r²SCAN+rVV10 gives HgCdPo2 (R3m) a reflectance (450 nm) of 32 %, a reflectance (550 nm) of 37 %, a reflectance (633 nm) of 40 % and a reflectance (650 nm) of 40 %.